Computed values

r²SCAN run on GaP, Ti at the Ga position, in its lowest form at each charge (remark: not checked against measurements) finished: lowest eigenvalue of the elastic dipole tensor in charge state 0 (positive for lattice expansion) = 2.6 eV, middle principal value of the elastic dipole tensor P_ij at q = 0 (positive = expands the crystal) = 2.6 eV, P_1 in the 0 charge state (elastic dipole principal values ordered P_1 ≥ P_2 ≥ P_3, positive for dilatation of the crystal) = 4.5 eV